Compound  lab value  Theory  Remark  Result
ZrN(100) on Lu2Si2O7(010), coincidence cell 2  -  r2SCAN+rVV10  this method failed a lab check: work of separation  separation work 1.60 J/m2
ZrC(100)/1L SnSe2 contact  -  r2SCAN+rVV10  -  energy per unit area to separate the interface into unrelaxed slabs 0.902 J/m2; interfacial spacing 2.84 Å; WF of the contact 4.11 eV; vacuum level change (sheet-covered minus bare surface) 0.932 eV
Mg/ZnSe(110) interface  Mg on ZnSe: Schottky barrier for electrons 0.7 eV (298 K, vacuum-cleaved surface, photoresponse)  r2SCAN with HSE06 band edges  this method failed a lab check: a barrier's change between two contacts on one III–V crystal; this method failed a lab check: a barrier's change between two nitrides or other such compounds on Si or Ge  Schottky barrier to the conduction band 0.471 eV; Schottky barrier to the valence band 1.82 eV
SiGe (Ge content 15.625%)/SiGe (Ge content 75%) heterostructure grown on Si0.25Ge0.75(001)  -  HSE06 + SOC  -  conduction band offset Ec(second layer) − Ec(first layer) 0.568 eV; valence band offset Ev(first layer) − Ev(second layer) -0.321 eV; calculated energy gap of the first layer 0.678 eV; calculated energy gap of the second layer 0.925 eV